DFT results

r²SCAN+rVV10 run on tetragonal ZrO2:Mg,Ta (P42/nmc, 6.25% Mg and 12.5% Ta relative to all cations), no applied stress, one SQS realization with cell contents Zr26Ta4Mg2O64 finished: average Z*_Born(Ta) = 6.32 e, average Z*_Born(Zr) = 5.41 e, average Z*_Born(Mg) = 2.34 e, average Z*_Born(O) = -2.67 e